First-principles data

- Mo5Fe3N8 (#12): hybrid DFT (HSE06) theoretical Eg 0.00 eV
- Zr2P3S (P4mm): DFT (r2SCAN) Drude plasma energy ħΩ_p 4.93 eV, root mean square (RMS) electron velocity on the Fermi surface 9.29 ×10⁵ m/s, product of electrical resistivity ρ and carrier mean free path λ 20.3 ×10⁻¹⁶ Ω m², ħω_p,min 1.12 eV, highest plasma frequency ωp in any direction 5.99 eV, figure of merit ρλ along the optimal transport axis 13.9 ×10⁻¹⁶ Ω m²